Computed values

formula  symmetry  case  theory  result
orthorhombic Rh8Zn5B4  Cmmm  -  r²SCAN  mass per unit volume 9.77 g/cm3; decomposition energy (negative if stable) 5 meV atom⁻¹; crystal binding energy relative to isolated atoms 4.90 eV/atom; total DOS at the Fermi energy 0.23 per eV per atom
(1 2 0) orthorhombic AgMg2GaTe4 surface  Pmn21  -  r2SCAN+rVV10  γ_surf 0.4 J m-2
orthorhombic BaY2Se4  Pnma  -  r²SCAN  volume 29 Å^3/atom
Cs2HgAsI6  Fm-3m  (100) surface  r2SCAN+rVV10  γ_surf 0.2 J m-2